First-principles data

Task: estimate the r²SCAN result for Hg3Cs4F10 (I4/mmm).
Answer: effective mass of electrons 0.54 mₑ

Task: estimate the r²SCAN result for AgTlSe (Pnma).
Answer: average Bader volume of Tl 27.4 Å³, average Bader volume of Ag 20.1 Å³ and average Bader volume of Se 26.8 Å³

Q: What does r²SCAN give for A15 PtMo3 (Pm-3n)?
A: The density of states at the Fermi level with spin-orbit coupling is 0.96 per eV per atom.

Q: What does r²SCAN give for V2CaTeO8 (C2/m)?
A: The me* along b is 0.75 mₑ, the me*[100] is 1.2 mₑ and the c-axis electron effective mass is 9.2 mₑ.

Task: estimate the r²SCAN result for FeZrHf2 (Cmcm).
Answer: density of states at the Fermi level with spin-orbit coupling 0.93 per eV per atom and cohesive energy with SOC 5.58 eV atom⁻¹

Q: What does r²SCAN give for InPtY4 (F-43m)?
A: The 4d orbital population per Y atom (occupied states) is 2.0, the Y 4d-band center vs. EF (occupied states) is -1.64 eV, the 5d orbital population per Pt atom (occupied states) is 8.9, the Pt 5d-band center vs. EF (occupied states) is -3.81 eV, the 5s orbital population per In atom (occupied states) is 1.1 and the In 5s-band center vs. EF (occupied states) is -5.77 eV.

Task: estimate the r²SCAN result for HfSe (I4_1md).
Answer: ε′(633 nm) 5.6 and dielectric loss factor ε″ at 633 nm wavelength 16

Task: estimate the r²SCAN result for Ag6Cl5F (C2/m).
Answer: electron effective mass along a direction 3° from [10−1] 0.30 mₑ and conduction-band effective mass normal to that direction 0.31 mₑ